We ran r2SCAN+rVV10 on the Mg17Sb4Te11(010) surface (Imm2) and found that its valence band maximum below the vacuum level is 5.35 eV.
We ran r2SCAN+rVV10 on pyrite PtN2 and found that its E_f is 0.27 eV per atom.